Calculated properties

- titanium carbosilicide (Ti3SiC2) [P6_3/mmc], Pd diffusion by exchange with a vacancy, on Si's site, paired with a vacancy of Si: PBEsol on r²SCAN geometries (remark: the same calculation in r2SCAN missed its lab check) diffusion activation energy at constant vacancy concentration 0.79 eV
- CH3C(CH2)C(CH3)CH3 on the Al/Ru-terminated (110) surface of RuAl: rev-vdW-DF2 d(C_ads–Ru_surf), shortest 2.14 Å, d(H_ads–Ru_surf), shortest 2.01 Å, internal C-H bond length of the adsorbate 1.15 Å, max. C-C bond length (adsorbate) 1.52 Å